Computed values

WAl (P4/nmm)
functional: the Boltzmann equation for a metal (r2SCAN, scaled by Ziman's formula, with PBEsol's spin-orbit correction)
phonon contribution to the electrical resistivity at 77 K (Ziman formula): 2.21 micro-ohm cm

TaReSi (P-62m)
functional: the Boltzmann equation for a metal (r2SCAN, scaled by Ziman's formula, with PBEsol's spin-orbit correction)
phonon contribution to the electrical resistivity at 77 K (Ziman formula): 28.55 micro-ohm cm

FeB-type HfSi (Pnma)
functional: the Boltzmann equation for a metal (r2SCAN, scaled by Ziman's formula, with PBEsol's spin-orbit correction)
phonon contribution to the electrical resistivity at 77 K (Ziman formula): 3.19 micro-ohm cm

LuPd3 (Pm-3m)
functional: the Boltzmann equation for a metal (r2SCAN, scaled by Ziman's formula, with PBEsol's spin-orbit correction)
phonon contribution to the electrical resistivity at 77 K (Ziman formula): 1.79 micro-ohm cm

Hf3C2N (Immm), spin-orbit: if heavy
functional: the Boltzmann equation for a metal (r2SCAN, scaled by Ziman's formula, with PBEsol's spin-orbit correction)
phonon contribution to the electrical resistivity at 77 K (Ziman formula): 1.07 micro-ohm cm

Hf6ON2 (P-31m)
functional: the Boltzmann equation for a metal (r2SCAN, scaled by Ziman's formula, with PBEsol's spin-orbit correction)
phonon contribution to the electrical resistivity at 77 K (Ziman formula): 18.91 micro-ohm cm

NaPtGe2As (I4mm), spin-orbit: if heavy
functional: the Boltzmann equation for a metal (r2SCAN, scaled by Ziman's formula, with PBEsol's spin-orbit correction)
phonon contribution to the electrical resistivity at 77 K (Ziman formula): 10.61 micro-ohm cm

Ta2Cr3Si (P63/mmc)
functional: the Boltzmann equation for a metal (r2SCAN, scaled by Ziman's formula, with PBEsol's spin-orbit correction)
phonon contribution to the electrical resistivity at 77 K (Ziman formula): 2.91 micro-ohm cm